First-principles data

| formula | symmetry | case | functional | remark | D(E) averaged from about 0.4 eV below to about 0.4 eV above E_F [states/eV per atom] |
|---|---|---|---|---|---|
| Ag2AlTe3 | Cc | substitutional Sb impurity at the Te site (site 3 of 3), 1/18 substitution | DFT (r2SCAN) | doubtful: the cells may differ in a second way, such as a distortion that only some of them made, so their differences needn't come from the stated change | 0.285 |
| IrSn2 | Fm-3m | substitutional Pd impurity at the Ir site, 1/8 substitution | DFT (r2SCAN) | - | 0.380 |